Computed values

Task: estimate the PBEsol result for Ge replacing In in NaCl-type indium arsenide (1 out of 16).
Answer: density of electronic states g(E) within roughly 0.4 eV on either side of the Fermi level 0.533 states/eV per atom

Q: What does r2SCAN+rVV10 give for a (100)-oriented surface of tetragonal Hg<sub>5</sub>Mn<sub>2</sub> [#127] (film thickness 4.9 Å)?
A: The electron work function is 4.19 eV.

Q: What does HSE06 give for neutral interstitial Si in monoclinic Ge<sub>9</sub>Si<sub>5</sub> [#8] (supercell of 42 atoms)?
A: The theoretical largest E<sub>g</sub> near the Fermi energy is 0.917 eV and the theoretical energy separation between the highest filled and lowest empty states is 0.000 eV.

Q: What does HSE06 give for neutral antisite Al on the Sc sublattice (site 1 of 4) in tetragonal ordered Sc<sub>0.625</sub>Al<sub>0.375</sub>N [#99] (supercell of 32 atoms)?
A: The theoretical largest E<sub>g</sub> near the Fermi energy is 1.559 eV and the theoretical energy separation between the highest filled and lowest empty states is 1.559 eV.

Q: What does r²SCAN give for Hf substituting for Sc in Sc3C2 [R-3c] (1 in 18)?
A: The cell length a is 5.715 angstrom, the unit-cell edge length c is 16.14 angstrom, the mean dopant–neighbour distance over the 4 closest atoms is 2.288 angstrom and the volume change per atom is -0.140 %.

Q: What does HSE06 give for Hg6Cd2Se3STe4 [Pm] (remark: doubtful: it includes the strain energy of another functional's geometry)?
A: The ΔE<sub>mix</sub> vs. R3m Hg<sub>3</sub>CdSe<sub>2</sub>Te<sub>2</sub> and R3m Hg<sub>3</sub>CdS<sub>2</sub>Te<sub>2</sub> is -2.778 meV/atom.

Q: What does LDA give for a (0001) film of Co (about 10 Å thick, with Ir for the outermost Co)?
A: The theoretical VBM–CBM gap is 0.00 eV.

Q: What does WC give for monoclinic Si<sub>15</sub>Cl [#8] (far configuration) (remark: doubtful: it includes the strain energy of another functional's geometry)?
A: The pair interaction energy E<sub>int</sub> (negative values indicate attraction) is -1.838 eV.